DFT (r2SCAN) gives CsRbBi2O4 (C2) a Cs 5p electron count per atom (filled states) of 5.9, a band center ε_5p − E_VBM of occupied Cs states of -7.28 eV, a Rb 4p electron count per atom (filled states) of 6.0, a band center ε_4p − E_VBM of occupied Rb states of -10.18 eV, a Bi 6s electron count per atom (filled states) of 1.6 and a band center ε_6s − E_VBM of occupied Bi states of -8.51 eV.